We ran r²SCAN on TiHfCN (No. 123) (remark: without LO-TO splitting) and found that its highest-frequency Γ mode without LO–TO splitting is 639 cm-1.